Calculated properties

Within r²SCAN on HSE06 geometries, an aluminum vacancy (V<sub>Al</sub>) in α-Al<sub>2</sub>O<sub>3</sub> (charge +1, spin 1, about C1 symmetry, nucleus: Al with 6 O at 1.84 to 1.96 Å, 1.91 Å from the atom with the most spin) (remark: the state is in doubt; the isotropic part lacks core polarization) is found to have an isotropic ²⁷Al hyperfine coupling a of -9.10 MHz and an axial ²⁷Al hyperfine coupling b (A∥ = a + 2b) of 0.56 MHz.
Within PBEsol on HSE06 geometries, boron at the aluminum position (B<sub>Al</sub>) in wurtzite AlN (P6<sub>3</sub>mc) (charge +1, spin 1/2, about Cs symmetry, nucleus: Al with 4 N at 1.88 to 1.90 Å, 4.62 Å from the atom with the most spin, mean of 2 alike) (remark: the isotropic part lacks core polarization) is found to have an isotropic ²⁷Al hyperfine coupling a of 3.50 MHz and an axial ²⁷Al hyperfine coupling b (A∥ = a + 2b) of 1.39 MHz.
Within DFT-HSE06, a boron–aluminum defect pair (B<sub>Si</sub>–Al<sub>Si</sub>) in α-quartz SiO<sub>2</sub> (charge -1, spin 1/2, about C1 symmetry, nucleus: Al with 4 O at 1.70 to 1.84 Å, part of the defect, 1.84 Å from the atom with the most spin) (remark: HSE06, which gave the structure, may spread the hole too far; the isotropic part lacks core polarization) is found to have an isotropic ²⁷Al hyperfine coupling a of -24.3 MHz and an axial ²⁷Al hyperfine coupling b (A∥ = a + 2b) of 1.14 MHz.